Calculations on Fe2Pd2Al (R-3m, no. 166) with r²SCAN+rVV10 yield a computed electronic band gap of 0.00 eV. Calculations on cubic ReO3 (Pm-3m, no. 221) (+0.5% uniaxial strain along [111]) with HSE yield a computed electronic band gap of 0.00 eV. Measurements on unstrained ReO3 (Pm-3m) find a band gap of 0 eV (metallic, no gap). With r²SCAN+SOC, we obtain for Li3UO4 (I4/mmm, no. 139) a computed electronic band gap of 0.81 eV. With r²SCAN0, we obtain for In2TlAl2Sb5 (Imm2, no. 44) (at 6 GPa) a computed electronic band gap of 1.85 eV. Calculations on TaVC2 (Pmmn) with HSE yield a computed electronic band gap of 0.00 eV. With r²SCAN+D3(BJ), we obtain for TaNb3Se2 (P4mm) (-1.5% biaxial strain in the (001) plane) a computed electronic band gap of 0.00 eV. With HSE12s, we obtain for ZrS (P4/nmm, no. 129) (+1.6% biaxial strain in the (110) plane) a computed electronic band gap of 0.00 eV. Experimentally, unstrained ZrS (NaCl type, Fm-3m) has a band gap of 0 eV (a metal, no gap). Calculations on ZnC2N2S2 (C2/m, no. 12) with HISS yield a computed electronic band gap of 4.95 eV. With optPBE-vdW, we obtain for SrCuPtGa2 (I-4m2, no. 119) a computed electronic band gap of 0.00 eV. Calculations on ordered Cd0.5Zn0.5S0.75Te0.25 (P3m1, no. 156) with HSE yield a computed electronic band gap of 0.44 eV. Calculations on VOs (Pm-3m, no. 221) with DFT-LDA yield a computed electronic band gap of 0.00 eV. With GGA-PBEsol, we obtain for Ba3La (Cmmm, no. 65) (on the lattice of Ba3Sr) a computed electronic band gap of 0.00 eV. Calculations on AlBAs2 (P-4m2, no. 115) with GGA-PBEsol yield a computed electronic band gap of 0.57 eV. With SG4, we obtain for LaIn (Cmcm) a computed electronic band gap of 0.00 eV. Calculations on ScHAt2 (P6_3/mmc, no. 194) with rVV10 yield a computed electronic band gap of 1.63 eV. Calculations on RuPd2NiGe2 (P-4m2, no. 115) (+0.5% uniaxial strain along [001]) with HSE yield a computed electronic band gap of 0.00 eV.